compound, space group, case, method, result
Ca2Pt3AuGe4, C222, -, r2SCAN, lattice constant a 6.173 Å; lattice constant b 6.180 Å; lattice constant c 10.06 Å
rhombohedral Mg2Pd3Si, R-3m, "Ge replacing Si (Ge(Si)), substitution level 1/4", r2SCAN, lattice constant a 5.433 Å; lattice constant c 11.34 Å; mean distance from the doped site to its 6 nearest neighbours 2.509 Å; change in volume per atom 0.889 %
HfTiMoNi, F-43m, -, r2SCAN, lattice constant a 6.302 Å; density 10.11 g/cm³; mean distance to the nearest neighbour 2.729 Å; shortest distance between two atoms 2.729 Å
Co3Se4, I41/amd, "P substituting for Se, 1 in 16", r2SCAN, lattice constant a 6.894 Å; lattice constant c 9.764 Å; mean distance from the doped site to its 4 nearest neighbours 2.226 Å; change in volume per atom -1.088 %
triclinic As2OS2, P1, -, HSE06+D3, lattice constant a 4.471 Å; lattice constant b 5.581 Å; lattice constant c 8.927 Å; density 3.506 g/cm³; mean distance to the nearest neighbour 2.075 Å; mean spacing of the layers 5.111 Å
Pd5Au2Ag, Pbam, -, r2SCAN, lattice constant a 5.642 Å; lattice constant b 11.29 Å; lattice constant c 3.972 Å
trigonal TaW3Se7Te, P3m1, "S replacing Te (S(Te)), substitution level 1/4", r2SCAN+rVV10, lattice constant a 3.340 Å; lattice constant c 26.60 Å; mean distance from the doped site to its 3 nearest neighbours 2.455 Å; change in volume per atom -0.849 %
triclinic Zr2Ti4MoN7, P-1, -, r2SCAN, lattice constant a 4.370 Å; lattice constant b 5.354 Å; lattice constant c 6.883 Å
SrSnF6, R-3m, -, HSE06, lattice constant a 7.314 Å; lattice constant c 7.308 Å; density 4.713 g/cm³; mean distance to the nearest neighbour 2.060 Å; mean distance from Sr to its 12 nearest neighbours 2.777 Å
monoclinic CaO2 (calcium dioxide), C2/c, "Y replacing Ca (Y(Ca)), with 12.5% yttrium", r2SCAN, lattice constant a 7.175 Å; lattice constant b 3.544 Å; lattice constant c 6.718 Å; mean distance from the doped site to its 8 nearest neighbours 2.359 Å; change in volume per atom 0.366 %
GdTe3, -, sheet, PBEsol, lattice constant a 4.292 Å; height between the outermost atoms 9.049 Å
BaBr2F8, I-4, "Cl substituting for F (site 2 of 4), 1 in 32", PBEsol, lattice constant a 9.923 Å; mean distance from the doped site to its nearest neighbour 2.309 Å; change in volume per atom 2.770 %
spinel trigermanium tetranitride, -, "Cl replacing N (Cl(N)), with 12.5% chlorine", r2SCAN, lattice constant a 8.547 Å; mean distance from the doped site to its 4 nearest neighbours 2.501 Å; change in volume per atom 12.19 %
zinc-blende BeSe, F-43m, "C substituting for Be, 1 in 27", r2SCAN, lattice constant a 5.165 Å; mean distance from the doped site to its 4 nearest neighbours 2.274 Å; change in volume per atom 0.146 %
chalcopyrite ZnGeAs2, I-42d, "P substituting for Zn, 1 in 16", r2SCAN, lattice constant a 5.696 Å; lattice constant c 11.24 Å; mean distance from the doped site to its 4 nearest neighbours 2.541 Å; change in volume per atom 1.164 %
cubic ScTaAl4, F-43m, "Hf replacing Sc (Hf(Sc)), substitution level 1/4", r2SCAN, lattice constant a 7.340 Å; mean distance from the doped site to its 16 nearest neighbours 3.065 Å; change in volume per atom -0.415 %
VAu3, Pmmn, "Ta substituting for V, 1 in 8", PBEsol, lattice constant a 4.657 Å; lattice constant b 5.837 Å; lattice constant c 4.819 Å; mean distance from the doped site to its 12 nearest neighbours 2.848 Å; change in volume per atom 0.486 %
tetragonal La4Ag3Sn, I4/mmm, "Bi replacing Sn (Bi(Sn)), substitution level 1/4", r2SCAN, lattice constant a 5.445 Å; lattice constant c 15.56 Å; mean distance from the doped site to its 8 nearest neighbours 3.409 Å; change in volume per atom 0.299 %
Nb2V3Fe, R-3m, -, r2SCAN, lattice constant a 5.024 Å; lattice constant c 11.92 Å
tetragonal Ga3AlP4, I-42m, "Ge replacing Ga (Ge(Ga)) (site 2 of 2), substitution level 1/15", r2SCAN, lattice constant a 5.466 Å; lattice constant c 10.91 Å; mean distance from the doped site to its 4 nearest neighbours 2.393 Å; change in volume per atom 0.216 %
Ti4Rh5Al, P4/mmm, -, r2SCAN, lattice constant a 2.937 Å; lattice constant c 16.73 Å; density 8.435 g/cm³; mean distance to the nearest neighbour 2.658 Å; shortest distance between two atoms 2.601 Å
hexagonal CaCu2Zn3, P6/mmm, -, r2SCAN, lattice constant a 5.245 Å; lattice constant c 4.054 Å
tetragonal Ta3Nb4, I4/mmm, -, r2SCAN, lattice constant a 3.306 Å; lattice constant c 23.10 Å
tetragonal TiTa2Ge2, P4/mbm, -, r2SCAN, lattice constant a 6.744 Å; lattice constant c 3.567 Å; density 11.36 g/cm³; mean distance to the nearest neighbour 2.584 Å; shortest distance between two atoms 2.550 Å
cubic Zr4N, Pm-3m, -, r2SCAN, lattice constant a 4.564 Å
orthorhombic TiNb12Al3, Pmmm, -, r2SCAN, lattice constant a 5.191 Å; lattice constant b 5.212 Å; lattice constant c 10.37 Å
cubic MnGa12, Im-3, "Cu replacing Mn (Cu(Mn)), substitution level 1/4", r2SCAN, lattice constant a 7.622 Å; mean distance from the doped site to its 12 nearest neighbours 2.765 Å; change in volume per atom 0.120 %
monoclinic Sr2AlBiO6, P21/c, -, r2SCAN, lattice constant a 5.637 Å; lattice constant b 5.609 Å; lattice constant c 9.719 Å
monoclinic Sc6SbSe5, C2/m, "S replacing Se (S(Se)) (site 1 of 3), substitution level 1/20", r2SCAN, lattice constant a 6.760 Å; lattice constant b 11.72 Å; lattice constant c 6.774 Å; mean distance from the doped site to its 6 nearest neighbours 2.545 Å; change in volume per atom -0.481 %
FeCo4, -, "(0001) surface slab, ~8 Å thick ({111} of the parent cubic lattice)", PBEsol, lattice constant a 3.933 Å; mean distance to the nearest neighbour 2.296 Å; height between the outermost atoms 6.898 Å
monoclinic Sc3Bi2Se, C2/m, "P replacing Se (P(Se)), substitution level 1/6", r2SCAN, lattice constant a 7.129 Å; lattice constant b 12.31 Å; lattice constant c 7.160 Å; mean distance from the doped site to its 6 nearest neighbours 2.697 Å; change in volume per atom -0.482 %
cubic Mo3Ru, Pm-3n, -, r2SCAN, lattice constant a 4.957 Å